DFT results

Q: What does rVV10 give for a chlorine atom occupying an oxygen lattice site (next to 2 Bi) in tetragonal BaBi4O6Br2 (I4/mmm) (1 in 12) (remark: doubtful)?
A: The near-Fermi-level density of states (DOS, window half-width ≈ 0.4 eV) is 0.093 states/eV per atom.

Q: What does HSEsol give for a bismuth atom occupying an antimony lattice site in hexagonal Hf5GaSb3 (P6_3/mcm) (1 in 12)?
A: The near-Fermi-level density of states (DOS, window half-width ≈ 0.4 eV) is 0.319 states/eV per atom.